First-principles data

Sr3PbCu2O6 (space group P-1) (P-1 order with 44% unlike pairs) was studied in HSE06, where its formation enthalpy equals -1.7 eV per atom.
Within LDA, UPt2Al3 (space group P6/mmm) (remark: not the ground state; without LO-TO splitting) is found to have a highest-frequency Γ mode without LO–TO splitting of 495 cm-1.
Within PET-OMat-S (machine-learned potential), Ba3Te2O9 (space group R-3m) is found to have a shear modulus (VRH average) of 46.71 GPa, an E_Hill of 117.4 GPa, a c11 of 173.9 GPa, a c12 of 48.53 GPa, a c13 of 42.64 GPa and a c33 of 120.7 GPa.
Ga4Al3NAs6 (space group R3m) was studied in TASK, where its electron effective mass m* equals 0.18 m_0.